DFT results

We ran hybrid DFT (HSE06) on Zn on Si's site in diamond cubic Si in Fd-3m (charge -1, spin 1/2, about Cs symmetry, nucleus: Si with 3 Si at 2.33 to 2.36 Å and 1 Zn at 2.36 Å, 3.87 Å from the atom with the most spin, mean of 2 alike) (remark: the isotropic part lacks core polarization) and found that its isotropic ²⁹Si hyperfine parameter A_iso is -13.4 MHz and its anisotropic ²⁹Si hyperfine constant b (A∥ = a + 2b) is -4.97 MHz.
We ran r2SCAN on HSE06 geometries on W(Si) in 4H-SiC (4H polytype, charge 0, spin 1, on the quasi-cubic site of Si, about C3v symmetry, nucleus: Si with 4 C at 1.87 to 1.89 Å, 3.13 Å from the atom with the most spin, mean of 6 alike) (remark: the isotropic part lacks core polarization) and found that its isotropic ²⁹Si hyperfine parameter A_iso is -31.3 MHz and its anisotropic ²⁹Si hyperfine constant b (A∥ = a + 2b) is -1.68 MHz.
When Y(Si) in β-Si3N4 (charge +1, spin 1, about Cs symmetry, nucleus: Si with 4 N at 1.70 to 1.78 Å, 1.78 Å from the atom with the most spin) is calculated with DD-PBE0 on HSE06 geometries (remark: the isotropic part lacks core polarization), the isotropic ²⁹Si hyperfine parameter A_iso is 21.2 MHz and the anisotropic ²⁹Si hyperfine constant b (A∥ = a + 2b) is -0.77 MHz.